Simulation summary

pre-reactive complex for the protonolysis reaction SiF4 + (CH3)3CNH2 → SiF3NHC(CH3)3 + HF in the gas phase, singlet spin state; ωB97X-D3(BJ); ΔS with respect to the free reactants at 298 K and 1 bar -159.5 J/(mol K); Hirshfeld group charge Q of the atoms originating from the first reactant -0.31 e